r2SCAN+rVV10 run on cation-codoped polar orthorhombic HfO2 containing Si (6.25% of cation sites) and Ti (6.25% of cation sites), σ = 0, single SQS configuration, Hf28Si2Ti2O64 (remark: the polar phase is strongly distorted) finished: average Bader charge per Si atom = 3.31 e, average Bader charge per Hf atom = 2.73 e, average Bader charge per Ti atom = 2.36 e, average Bader charge per O atom = -1.37 e